Computed values

Within r2SCAN molecular dynamics, one impact of a neutral 25 eV H atom on amorphous SiO$_{2}$ with fluorine, reconstructed (projectile launched perpendicular to the surface, aimed to miss fluorine 1.4 Å deep by 0.56 Å and silicon 2.3 Å deep by 0.92 Å, 0 K substrate, depths taken from the highest host atom, negative above it) (remark: one trajectory, not a mean; a learned potential made the glass) is found to have a projectile depth after 0.1 fs of -1.40 angstrom, a projectile depth after 1 fs of -0.77 angstrom, a projectile depth after 2 fs of -0.15 angstrom, a projectile depth after 2.9 fs of 0.48 angstrom, a projectile depth after 3.9 fs of 1.10 angstrom and a projectile depth after 5.1 fs of 1.61 angstrom.
Within r2SCAN molecular dynamics, one impact of a neutral 50 eV Ar atom on AlN(0001), with NH2 on three in four of the top Al atoms and NH3 on the rest (incident along the normal, on a line that passes 0.88 Å from H 0.5 Å above the top and 0.77 Å from H 0.3 Å above the top, slab at 0 K, depths below the host's highest atom, negative above it) (remark: one trajectory, not a mean) is found to have a projectile depth after 27.8 fs of -0.19 angstrom, a projectile depth after 38 fs of 0.36 angstrom, a projectile depth after 64.9 fs of 1.49 angstrom, a projectile depth after 136.7 fs of 0.22 angstrom, a projectile depth after 182.7 fs of -1.64 angstrom and a projectile depth after 210.2 fs of -2.84 angstrom.
One impact of a neutral 25 eV Ar atom on Si(111)-H (one H per top Si atom) with F substituted for H at 7.8 nm⁻² (normal incidence, b(F) = 1.72 Å and b(Si) = 1.72 Å, with F 1.6 Å above the top and Si at it, T$_{s}$ = 0 K, depth counted from the highest atom of the host, positive below) was studied in r2SCAN molecular dynamics (remark: the slab is thin for this impact; one trajectory, not a mean), where its projectile depth after 1.2 fs equals -4.33 angstrom, its projectile depth after 7.1 fs equals -3.68 angstrom, its projectile depth after 13 fs equals -3.03 angstrom, its projectile depth after 19.1 fs equals -2.38 angstrom, its projectile depth after 25.5 fs equals -1.74 angstrom and its projectile depth after 32.4 fs equals -1.11 angstrom.
One impact of a neutral 25 eV Ar atom on hydroxylated monoclinic HfO2(-111), with 2.3 terminal OH and 2.3 bridging OH per nm², after adding 6.1 HF per nm² (normal incidence, aimed 0.1 Å from the highest Hf atom, on a line passing 1.56 Å from H 0.9 Å above the top and 1.62 Å from H 0.8 Å above the top, slab at 0 K, depth measured below the host's highest atom, negative above it) was studied in r2SCAN molecular dynamics (remark: one trajectory, not a mean), where its projectile depth after 42.8 fs equals -0.43 angstrom, its projectile depth after 58.7 fs equals -0.15 angstrom, its projectile depth after 96.1 fs equals -0.17 angstrom, its projectile depth after 160.9 fs equals -1.07 angstrom, its projectile depth after 282.1 fs equals -1.94 angstrom and its projectile depth after 362.7 fs equals -2.42 angstrom.